Calculated properties

yavapaiite-type BaMoP2O8
functional: LDA
remark: doubtful
density of states within about 0.4 eV of the Fermi level: 0.258 states/eV per atom
spin polarisation near the Fermi level: 88.75 %